clean Si(001)-2×1, strained by +3.0% in its plane, reaction BH3(g) → BH2* + H* (dissociative adsorption) at the two atoms of one dimer (bare Si and bare Si), 2.51 nm² cell / r2SCAN+rVV10 / B-Si bond length of the newly formed bond in the product 1.95 Å / H-Si bond length of the newly formed bond in the product 1.50 Å